Calculated properties

initially bare Cu(111), then modified (added H: 4.6 per nm²), recoil ejection of Cu from the surface, kick along the outward normal to the Cu atom, which has 9 Cu-Cu and 2 Cu-H bonds to the surface and lies 0.91 Å below the highest atom, 0.66 nm² cell at 0 K, one trajectory after a recoil of 5.359 eV
functional: r2SCAN molecular dynamics
PE gain (t = 13.99 fs): 0.27 eV
PE gain (t = 27.19 fs): 0.76 eV
PE gain (t = 40.39 fs): 1.47 eV
PE gain (t = 55.79 fs): 2.38 eV
PE gain (t = 73.39 fs): 3.34 eV
PE gain (t = 97.59 fs): 4.34 eV